Q: What does r2SCAN give for VWO5 in C2/c?
A: The density is 5.273 g/cm³, the mean distance to the nearest neighbour is 1.774 Å, the lattice constant a is 7.624 Å, the lattice constant b is 7.946 Å, the lattice constant c is 7.407 Å and the β of the conventional cell is 117.9 °.

Q: What does PBEsol give for BaSrNH in Cm, no. 8?
A: The density is 4.890 g/cm³, the mean distance to the nearest neighbour is 2.614 Å, the lattice constant a is 6.563 Å, the lattice constant b is 11.29 Å, the lattice constant c is 6.597 Å and the β of the conventional cell is 90.70 °.

Q: What does HSE06 give for GeTiO4 in Pmmm, no. 47?
A: The density is 5.193 g/cm³, the mean distance to the nearest neighbour is 1.904 Å, the lattice constant a is 2.897 Å, the lattice constant b is 6.381 Å, the lattice constant c is 6.382 Å and the mean distance from Ti to its 6 nearest neighbours is 1.935 Å.

Q: What does r2SCAN give for In4Au8Bi3Sb in Fmm2, no. 42?
A: The density is 12.06 g/cm³, the mean distance to the nearest neighbour is 2.854 Å, the lattice constant a is 8.817 Å, the lattice constant b is 11.24 Å, the lattice constant c is 15.46 Å and the mean distance from Bi to its 6 nearest neighbours is 2.949 Å.

Task: estimate the r2SCAN result for ZrTiTaGe2 in Cmmm, no. 65.
Answer: density 8.957 g/cm³, mean distance to the nearest neighbour 2.608 Å, lattice constant a 9.635 Å, lattice constant b 9.830 Å, lattice constant c 3.643 Å and mean distance from Ti to its 6 nearest neighbours 2.693 Å

Task: estimate the r2SCAN result for Ba5Ta2Nb2O15 in P3m1, no. 156.
Answer: density 7.080 g/cm³, mean distance to the nearest neighbour 2.097 Å, lattice constant a 5.808 Å, lattice constant c 11.84 Å, mean distance from Ta to its 3 nearest neighbours 1.901 Å and mean distance from Nb to its 3 nearest neighbours 1.896 Å

Task: estimate the r2SCAN result for ZrTi2Pd3GeSi2 in Cm, no. 8.
Answer: density 6.674 g/cm³, mean distance to the nearest neighbour 2.527 Å, lattice constant a 13.95 Å, lattice constant b 4.205 Å, lattice constant c 5.956 Å and β of the conventional cell 115.3 °

Task: estimate the r2SCAN result for Y3Sc5C2N2S4 in Cm, no. 8.
Answer: density 4.314 g/cm³, mean distance to the nearest neighbour 2.429 Å, lattice constant a 12.23 Å, lattice constant b 7.004 Å, lattice constant c 7.268 Å and β of the conventional cell 123.8 °

Task: estimate the r2SCAN result for ordered Nb3Mo0.5W0.5 in Cmmm, no. 65.
Answer: density 10.04 g/cm³, mean distance to the nearest neighbour 2.817 Å, mean distance from Mo to its 8 nearest neighbours 2.820 Å and mean distance from W to its 8 nearest neighbours 2.825 Å

Q: What does HSE06 give for Al4B2N2AsP3 in P1, no. 1?
A: The density is 3.185 g/cm³, the mean distance to the nearest neighbour is 1.852 Å, the lattice constant a is 5.868 Å, the lattice constant b is 5.954 Å, the lattice constant c is 5.959 Å and the mean distance from P to its nearest neighbour is 2.032 Å.

Task: estimate the r2SCAN result for Mg4Ru2AlIn in C2/m, no. 12.
Answer: density 4.984 g/cm³, mean distance to the nearest neighbour 2.656 Å, lattice constant a 18.68 Å, lattice constant b 4.434 Å, lattice constant c 7.813 Å and β of the conventional cell 114.7 °

Task: estimate the r2SCAN result for CoMg4Zn4 in P-6, no. 174.
Answer: density 4.722 g/cm³, mean distance to the nearest neighbour 2.644 Å, lattice constant a 7.631 Å, lattice constant c 2.913 Å, mean distance from Zn to its 11 nearest neighbours 2.847 Å and mean distance from Mg to its 11 nearest neighbours 2.841 Å

Q: What does r2SCAN give for InGa2YSc2N6 in Amm2, no. 38?
A: The density is 5.278 g/cm³, the mean distance to the nearest neighbour is 2.067 Å, the lattice constant a is 4.654 Å, the lattice constant b is 3.658 Å, the lattice constant c is 19.11 Å and the mean distance from Sc to its 5 nearest neighbours is 2.182 Å.

Q: What does r2SCAN give for Hf6CrPb2 in P-62m, no. 189?
A: The density is 13.22 g/cm³, the mean distance to the nearest neighbour is 2.825 Å, the lattice constant a is 8.015 Å, the lattice constant c is 3.472 Å and the mean distance from Pb to its 9 nearest neighbours is 3.088 Å.

Q: What does r2SCAN give for Sc2Hf3ZrZn6 in I4mm?
A: The density is 8.528 g/cm³, the mean distance to the nearest neighbour is 2.846 Å, the lattice constant a is 4.657 Å, the lattice constant c is 19.91 Å, the mean distance from Zr to its 8 nearest neighbours is 2.870 Å and the mean distance from Hf to its 8 nearest neighbours is 2.855 Å.

Q: What does r2SCAN give for Nb2CrMo3 in R-3m, no. 166?
A: The density is 8.938 g/cm³, the mean distance to the nearest neighbour is 2.695 Å, the lattice constant a is 5.232 Å, the lattice constant c is 12.36 Å, the mean distance from Cr to its 6 nearest neighbours is 2.554 Å and the mean distance from Mo to its 6 nearest neighbours is 2.595 Å.